{"formula": "SrO₂", "sg": "I4/mmm, #139", "case": "K substituting for Sr", "xc": "the study of a defect (r2SCAN, against HSE06's band edges)", "defect formation energy at mid-gap under the most favorable growth conditions [eV]": -0.78}
{"formula": "MgB₇", "sg": "Imma, #74", "case": "Cl in an interstitial position", "xc": "the study of a defect (r2SCAN, against HSE06's band edges)", "defect formation energy at mid-gap under the most favorable growth conditions [eV]": 5.16, "interstitial formation energy at mid-gap (elemental reference) [eV]": 2.51}
{"formula": "CdZn2Se3", "sg": "Cc", "case": "K on Zn's site", "xc": "the study of a defect (r2SCAN+rVV10, against HSE06's band edges, with one trapped carrier's self-interaction removed)", "defect formation energy at mid-gap under the most favorable growth conditions [eV]": 1.86}
{"formula": "Cu₂ZnGeTeS₃", "sg": "Cm, #8", "case": "Ag substituting for Cu", "xc": "the study of a defect (r2SCAN, against HSE06's band edges)", "defect formation energy at mid-gap under the most favorable growth conditions [eV]": 0.33}
{"formula": "Ba₅Ge₂N₆", "sg": "P2₁2₁2₁, #19", "case": "K substituting for Ba", "xc": "the study of a defect (r2SCAN, against HSE06's band edges)", "defect formation energy at mid-gap under the most favorable growth conditions [eV]": 1.31}
{"formula": "low cristobalite (SiO₂)", "case": "Na in an interstitial position", "xc": "the study of a defect (r2SCAN, against HSE06's band edges, with one trapped carrier's self-interaction removed)", "defect formation energy at mid-gap under the most favorable growth conditions [eV]": -0.75, "interstitial formation energy at mid-gap (elemental reference) [eV]": -1.72}
{"formula": "ordered Hg₀.₂Cd₀.₈S", "sg": "R3m, #160", "case": "Ag substituting for Hg", "xc": "the study of a defect (r2SCAN, against HSE06's band edges)", "defect formation energy at mid-gap under the most favorable growth conditions [eV]": 0.57}
{"formula": "ordered ZnSe₀.₈₇₅S₀.₁₂₅", "sg": "F-43m, #216", "case": "Sb substituting for Se", "xc": "the study of a defect (r2SCAN, against HSE06's band edges, with one trapped carrier's self-interaction removed)", "defect formation energy at mid-gap under the most favorable growth conditions [eV]": 1.16, "formation energy of the defect on its preferred site (Fermi level at midgap, most favourable chemical potentials) [eV]": 1.16}
{"formula": "ordered Mg₀.₂₅Hg₀.₅Cd₀.₂₅S", "sg": "I-42m, #121", "case": "Ga in an interstitial position", "xc": "the study of a defect (r2SCAN+rVV10, against HSE06's band edges)", "defect formation energy at mid-gap under the most favorable growth conditions [eV]": 0.85, "interstitial formation energy at mid-gap (elemental reference) [eV]": -0.59}
{"formula": "Ag₂HgGeTe₂S₂", "sg": "C2, #5", "case": "Fe substituting for Ge", "xc": "the study of a defect (r2SCAN+rVV10, against HSE06's band edges)", "defect formation energy at mid-gap under the most favorable growth conditions [eV]": 1.06}
{"formula": "LaBiO4", "sg": "C2/c", "case": "interstitial H", "xc": "the study of a defect (r2SCAN, against HSE06's band edges)", "defect formation energy at mid-gap under the most favorable growth conditions [eV]": -0.51}
{"formula": "Ag3SbS4", "sg": "Pmn21", "case": "interstitial Mg", "xc": "the study of a defect (r2SCAN, against HSE06's band edges)", "defect formation energy at mid-gap under the most favorable growth conditions [eV]": 1.77, "interstitial formation energy at mid-gap (elemental reference) [eV]": -1.59}
{"formula": "MgTe", "sg": "F-43m, #216", "case": "Cl in an interstitial position", "xc": "the study of a defect (r2SCAN+rVV10, against HSE06's band edges, with one trapped carrier's self-interaction removed)", "defect formation energy at mid-gap under the most favorable growth conditions [eV]": 1.19, "interstitial formation energy at mid-gap (elemental reference) [eV]": -1.17}
{"formula": "Sr₁₂Al₁₄O₃₃", "sg": "I-4, #82", "case": "Cu in an interstitial position", "xc": "the study of a defect (r2SCAN, against HSE06's band edges)", "defect formation energy at mid-gap under the most favorable growth conditions [eV]": 0.71, "interstitial formation energy at mid-gap (elemental reference) [eV]": 0.71}
{"formula": "ordered Sn₀.₅Ge₀.₅O₂", "sg": "Cmmm, #65", "case": "Cl in an interstitial position", "xc": "the study of a defect (r2SCAN, against HSE06's band edges, with one trapped carrier's self-interaction removed)", "defect formation energy at mid-gap under the most favorable growth conditions [eV]": 6.77, "interstitial formation energy at mid-gap (elemental reference) [eV]": 5.57}
{"formula": "HgZn₂Se₃", "sg": "Cc, #9", "case": "Tl substituting for Zn", "xc": "the study of a defect (r2SCAN+rVV10, against HSE06's band edges)", "defect formation energy at mid-gap under the most favorable growth conditions [eV]": 0.29, "formation energy of the defect on its preferred site (Fermi level at midgap, most favourable chemical potentials) [eV]": 0.29}
{"formula": "Al₂Si₂O₇", "sg": "C2/c, #15", "case": "Ni in an interstitial position", "xc": "the study of a defect (r2SCAN, against HSE06's band edges)", "defect formation energy at mid-gap under the most favorable growth conditions [eV]": 2.63, "interstitial formation energy at mid-gap (elemental reference) [eV]": 2.63}
{"formula": "cubic perovskite SrSiO₃", "case": "Na substituting for Sr", "xc": "the study of a defect (r2SCAN, against HSE06's band edges, with one trapped carrier's self-interaction removed)", "defect formation energy at mid-gap under the most favorable growth conditions [eV]": -0.35}
{"formula": "ZnO", "case": "Ag substituting for Zn", "xc": "the study of a defect (r2SCAN, against HSE06's band edges, with one trapped carrier's self-interaction removed)", "defect formation energy at mid-gap under the most favorable growth conditions [eV]": 2.09}
{"formula": "Mg₃Te₂Se", "sg": "Cc, #9", "case": "H in an interstitial position", "xc": "the study of a defect (r2SCAN+rVV10, against HSE06's band edges)", "defect formation energy at mid-gap under the most favorable growth conditions [eV]": 1.81}
{"formula": "AgMg2InSe4", "sg": "Cm", "case": "interstitial Co", "xc": "the study of a defect (r2SCAN+rVV10, against HSE06's band edges)", "defect formation energy at mid-gap under the most favorable growth conditions [eV]": 1.55, "interstitial formation energy at mid-gap (elemental reference) [eV]": 1.46}
{"formula": "BiTa₇O₁₉", "sg": "P-6c2, #188", "case": "Al in an interstitial position", "xc": "the study of a defect (r2SCAN, against HSE06's band edges)", "defect formation energy at mid-gap under the most favorable growth conditions [eV]": -0.85, "interstitial formation energy at mid-gap (elemental reference) [eV]": -5.28}
{"formula": "BaMg₂O₃", "sg": "Immm, #71", "case": "Mg interstitial", "xc": "the study of a defect (r2SCAN, against HSE06's band edges)", "defect formation energy at mid-gap under the most favorable growth conditions [eV]": 2.66, "interstitial formation energy at mid-gap (elemental reference) [eV]": 2.18}
{"formula": "GeCN₃H₆I₃", "sg": "P2₁/c, #14", "case": "Ga substituting for Ge", "xc": "the study of a defect (r2SCAN+rVV10, against HSE06's band edges)", "defect formation energy at mid-gap under the most favorable growth conditions [eV]": 0.58}
{"formula": "Bi₂O₂(SO₄)", "sg": "C2/c, #15", "case": "Cu in an interstitial position", "xc": "the study of a defect (r2SCAN, against HSE06's band edges)", "defect formation energy at mid-gap under the most favorable growth conditions [eV]": 2.07, "interstitial formation energy at mid-gap (elemental reference) [eV]": 2.07}
{"formula": "In₄Te₃", "sg": "Pnnm, #58", "case": "P in an interstitial position", "xc": "the study of a defect (r2SCAN+rVV10, against HSE06's band edges)", "defect formation energy at mid-gap under the most favorable growth conditions [eV]": 2.30, "interstitial formation energy at mid-gap (elemental reference) [eV]": 1.60}
{"formula": "BiS2", "sg": "C2/m", "case": "V on Bi's site", "xc": "the study of a defect (r2SCAN+rVV10, against HSE06's band edges)", "defect formation energy at mid-gap under the most favorable growth conditions [eV]": 1.58}
{"formula": "CuGaTeSe", "sg": "I2₁2₁2₁, #24", "case": "Pt substituting for Ga", "xc": "the study of a defect (r2SCAN+rVV10, against HSE06's band edges)", "defect formation energy at mid-gap under the most favorable growth conditions [eV]": 1.85}
{"formula": "Ag2GeSeS2", "sg": "Cmc21", "case": "Pd on Ag's site", "xc": "the study of a defect (r2SCAN, against HSE06's band edges)", "defect formation energy at mid-gap under the most favorable growth conditions [eV]": 1.07}
{"formula": "BeGeAsP", "sg": "Cc", "case": "Rh on Ge's site", "xc": "the study of a defect (r2SCAN, against HSE06's band edges)", "defect formation energy at mid-gap under the most favorable growth conditions [eV]": 2.03}
{"formula": "orthorhombic LaYO₃", "case": "Co in an interstitial position", "xc": "the study of a defect (r2SCAN, against HSE06's band edges)", "defect formation energy at mid-gap under the most favorable growth conditions [eV]": 3.23, "interstitial formation energy at mid-gap (elemental reference) [eV]": 3.23}
{"formula": "Ga4As3P", "sg": "P-43m", "case": "Be on Ga's site", "xc": "the study of a defect (r2SCAN, against HSE06's band edges)", "defect formation energy at mid-gap under the most favorable growth conditions [eV]": -0.14}